Calculations on Ba2Fe4S3Se3 (space group Amm2) (sheared by +3% between the [010] and [001] axes) with SevenNet-l3i5 (machine-learned potential) yield a ΔE vs. the undeformed cell of 0.473 meV atom⁻¹ and a shear stress of 0.249 GPa. Calculations on Ge2Sb4SeTe7 (space group Cm) (under uniaxial strain of -2.4% in the [010] direction) with r2SCAN+rVV10 yield a ΔE vs. the undeformed cell of 3.463 meV atom⁻¹ and a uniaxial stress (tension positive) of -1.536 GPa. Calculations on B1 rubidium chloride (biaxial ε∥ = -3%, (001) plane) with PBEsol yield a ΔE vs. the undeformed cell of 10.37 meV atom⁻¹ and an average in-plane stress (σxx + σyy)/2 (tensile > 0) of -1.641 GPa. Calculations on B8 iron(II) oxide (space group P6_3/mmc) (+4.5% [11-20] uniaxial strain, lateral dimensions fixed) with PET-OMat-S (machine-learned potential) (remark: doubtful: it relaxed to a cell whose proportions differ from the given one's by over 8%) yield a ΔE vs. the undeformed cell of 12.09 meV atom⁻¹ and a uniaxial stress (tension positive) of 7.331 GPa. Calculations on B2NP (space group R3m) (biaxial ε∥ = +1%, (0001) plane) with PBE yield a ΔE vs. the undeformed cell of 2.770 meV atom⁻¹ and an average in-plane stress (σxx + σyy)/2 (tensile > 0) of 4.908 GPa. With rev-vdW-DF2, we obtain for MoSeTe (space group P-6m2) (+1.5% biaxial strain in the (0001) plane) a ΔE vs. the undeformed cell of 5.380 meV atom⁻¹ and an average in-plane stress (σxx + σyy)/2 (tensile > 0) of 2.525 GPa. With PET-MAD-S 1.6 (machine-learned potential), we obtain for eta2-AlCu (space group C2/m) (-1.2% biaxial strain in the (100) plane) a ΔE vs. the undeformed cell of 2.991 meV atom⁻¹ and an average in-plane stress (σxx + σyy)/2 (tensile > 0) of -2.892 GPa. Calculations on high-temperature clinoenstatite (magnesium metasilicate) (space group C2/c) (under uniaxial strain of +0.5% in the [100] direction) with rigid-ion Morse (force field) yield a ΔE vs. the undeformed cell of 0.107 meV atom⁻¹ and a uniaxial stress (tension positive) of 0.610 GPa. Calculations on a two-dimensional crystal of GeSe4Sn (biaxially strained in plane by +2.4%) with PET-OMAD-S (machine-learned potential) yield a ΔE vs. the undeformed cell of 11.56 meV atom⁻¹ and a mean normal membrane stress (tension positive) of 1.819 N/m. With PBE+D3, we obtain for SSe3Sn2 (space group P-3m1) (under biaxial strain of +1% in the (0001) plane, other dimensions fixed) a ΔE vs. the undeformed cell of 2.027 meV atom⁻¹ and an average in-plane stress (σxx + σyy)/2 (tensile > 0) of 1.234 GPa. With PET-OMat-S (machine-learned potential), we obtain for ZnO (space group F-43m) (+3% uniaxial strain along [111]) a ΔE vs. the undeformed cell of 5.851 meV atom⁻¹ and a uniaxial stress (tension positive) of 5.178 GPa. With Stillinger-Weber (force field), we obtain for Zn2SeTe (space group R3m) (-1% biaxial strain in the (0001) plane) a ΔE vs. the undeformed cell of 2.644 meV atom⁻¹ and an average in-plane stress (σxx + σyy)/2 (tensile > 0) of -1.701 GPa. With MACE-MPA-0 (machine-learned potential), we obtain for Mn2Ni3Pt3 (space group P4mm) (under uniaxial strain of +1% in the [100] direction) a ΔE vs. the undeformed cell of 0.775 meV atom⁻¹ and a uniaxial stress (tension positive) of 1.857 GPa. With PBEsol+U, we obtain for stannite copper cadmium germanium selenide (space group I-42m) (biaxial ε∥ = -1.2%, (001) plane) a ΔE vs. the undeformed cell of 1.499 meV atom⁻¹ and an average in-plane stress (σxx + σyy)/2 (tensile > 0) of -0.871 GPa. With PET-OMAD-S (machine-learned potential), we obtain for In4SSe2Te (space group Fmm2) (biaxial ε∥ = -1%, (001) plane) a ΔE vs. the undeformed cell of 1.132 meV atom⁻¹ and an average in-plane stress (σxx + σyy)/2 (tensile > 0) of -0.670 GPa. With r²SCAN, we obtain for a two-dimensional crystal of CO2Sn2 (biaxially strained in plane by +6%) a ΔE vs. the undeformed cell of 54.04 meV atom⁻¹ and a mean normal membrane stress (tension positive) of 5.329 N/m. Calculations on Hf2O8TiZr (space group C222) (under biaxial strain of +3.6% in the (001) plane, other dimensions fixed) with PET-OMAD-S (machine-learned potential) yield a ΔE vs. the undeformed cell of 38.79 meV atom⁻¹ and an average in-plane stress (σxx + σyy)/2 (tensile > 0) of 12.16 GPa. With PBE+D4, we obtain for zinc-blende ZnS (space group F-43m) (+1.2% shear strain between [001] and [110]) a ΔE vs. the undeformed cell of 0.448 meV atom⁻¹ and a shear stress of 0.629 GPa. Calculations on Co2Fe3Ni (space group P4/mmm) (biaxial ε∥ = -1%, (100) plane) with EAM (force field) yield a ΔE vs. the undeformed cell of 0.698 meV atom⁻¹ and an average in-plane stress (σxx + σyy)/2 (tensile > 0) of -0.961 GPa. With CHGNet 0.3.0 (machine-learned potential), we obtain for cubic barium stannate (space group Pm-3m) (under uniaxial strain of -1% in the [111] direction) a ΔE vs. the undeformed cell of 0.609 meV atom⁻¹ and a uniaxial stress (tension positive) of -1.367 GPa. With PBE+D3(BJ), we obtain for γ-InSe (space group R3m) (-1% uniaxial strain along [0001]) a ΔE vs. the undeformed cell of 0.288 meV atom⁻¹ and a uniaxial stress (tension positive) of -0.316 GPa. Calculations on O9Pb3Ti2Zr (space group Cmm2) (+3.6% [010] uniaxial strain, lateral dimensions fixed) with MACE-MPA-0 (machine-learned potential) yield a ΔE vs. the undeformed cell of 11.45 meV atom⁻¹ and a uniaxial stress (tension positive) of 6.636 GPa. Calculations on 2H-silicon (under uniaxial strain of -1% in the [1-100] direction) with PBEsol yield a ΔE vs. the undeformed cell of 1.070 meV atom⁻¹ and a uniaxial stress (tension positive) of -1.675 GPa. With revPBE+D3(BJ), we obtain for Sb2S3 (space group C2/m) (-4.5% uniaxial strain along [100], other dimensions held) a ΔE vs. the undeformed cell of 9.776 meV atom⁻¹ and a uniaxial stress (tension positive) of -3.493 GPa.